DFT results

Crystal	Symmetry	Theory	Density of electronic states at ε$_{F}$ [per eV per atom]
tetragonal YFeRuGe2	I-4m2, tetragonal	r²SCAN	0.49
FeRu2Ir	Pnma	r²SCAN	0.87
LaPt$_{3}$Ge$_{2}$	#12	r²SCAN	0.51
Sc$_{2}$HfPt$_{9}$	#123	r²SCAN	0.55
ScMgRh$_{4}$	#216	r²SCAN	0.62
CrPd$_{5}$Cu$_{4}$	#123	r²SCAN	0.41
Sr$_{2}$Ir$_{3}$AuSn$_{4}$	#115	r²SCAN	0.61
BaCu2P2	I4/mmm	r²SCAN	0.13
Ti$_{2}$Fe$_{2}$Rh$_{2}$InAl	#115	r²SCAN	0.35
Mg$_{5}$In$_{6}$	#2	r²SCAN	0.38
LaIn8	I4/mmm	r²SCAN	0.54
SrCa$_{7}$Mn$_{7}$TiO$_{23}$	#1	r2SCAN+U	0.080
Ba$_{2}$Rh$_{3}$PdSn$_{4}$	#115	r²SCAN	0.71
V$_{3}$Mo$_{3}$B$_{4}$	#38	r²SCAN	0.47
Sc$_{3}$CoB$_{7}$	#63	r²SCAN	0.34
Cr$_{4}$Pt$_{15}$Cu	#123	r²SCAN	1.19
V$_{15}$Mo	#65	r²SCAN	1.45
YCo$_{2}$In	#51	r²SCAN	0.55
YSc$_{2}$Ni$_{4}$Si$_{4}$	#71	r²SCAN	0.38
Pd$_{2}$Bi$_{3}$	#167	r2SCAN+rVV10	0.50
Y$_{3}$InO	#129	r²SCAN	0.31
Y$_{2}$Ir$_{3}$Si$_{4}$	#64	r²SCAN	0.39
Sc$_{3}$NiPd$_{2}$Sn$_{3}$	#189	r²SCAN	0.26
Ba$_{6}$AlSb$_{2}$	#189	r2SCAN+rVV10	0.58